First-principles data

low-cristobalite SiO2(101) (single-silanol coverage: 4.9 nm⁻²), band of the bend of OH bonded to Hf and O (mixed with the torsion of OH bonded to Si; bend of OH bonded to Hf and Si; the lower in wavenumber of 2 such; 2 modes per cell) at the reacting site after the step O-HfCl3* + H2O2 → O-HfCl2(OOH)* + HCl (earlier: HfCl4 binds at O-H and loses Cl as HCl), cell covering 1.6 square nanometres | r2SCAN+rVV10 (remark: the product may have lower forms; less sure, as it couples to atoms that were held) | share of the named motion in the band 46 %